Simulation summary

CrNi$_2$Se$_4$ (P$\bar{4}$2m, tetragonal) by M06-SX → computed band gap 0.00 eV
ordered Rb$_{0.5}$Li$_{0.5}$HBrCl (C2, monoclinic), +2.4% strain applied along the [010] axis by DFT-HSE06 → computed band gap 5.65 eV
ordered GaSb$_{0.5}$P$_{0.5}$As (P3m1, trigonal) by mTASK → computed band gap 0.00 eV
Bi2S2Se (R-3m) by rev-vdW-DF2 → computed band gap 0.61 eV
ordered Zr$_{0.5}$Ti$_{0.5}$Se$_{1.5}$Te$_{0.5}$ (Cm, monoclinic), pressurized to 3 GPa by DFT (LDA) → computed band gap 0.00 eV
ordered Sn$_{0.1}$Ge$_{0.3}$Si$_{0.6}$ (R3m, rhombohedral) by DFT-r2SCAN → computed band gap 0.28 eV
C2H6N10S2 (P-1), -1% biaxial strain in the (001) plane by rVV10 → computed band gap 2.15 eV
α-CF$_4$ (C2/c, monoclinic) by r2SCAN+rVV10 → computed band gap 10.51 eV
Cu$_2$NiFe (I$\bar{4}$m2, tetragonal), keeping the FePtCu$_2$ lattice by HSEsol → computed band gap 0.00 eV
Ni$_3$Ru$_3$Ge$_2$Si$_2$ (Cm, monoclinic), (010)-plane biaxial strain: -0.5% by DFT-HSE06 → computed band gap 0.00 eV
BiNdTe (P4/nmm, tetragonal) by PBEsol+U+SOC → computed band gap 0.00 eV
B$_4$P$_3$As (I$\bar{4}$2m, tetragonal), -2% strain applied along the [001] axis by DFT-HSE06 → computed band gap 1.55 eV